First-principles data

Formula; Symmetry; System; Theory; Static frequency of the lowest optical mode at Γ at 300 K by SCPH in a learned potential [cm⁻¹]
Ta3N4; Pm-3m, cubic; temperature: 300; PET-OMAD, anharmonic (SCPH), static frequency at 300 K (on a structure that the potential relaxed and DFT didn't); 106
ZnNaSb; P63mc, hexagonal; temperature: 300; PET-OMAD, anharmonic (SCPH), static frequency at 300 K (on a structure that the potential relaxed and DFT didn't); 74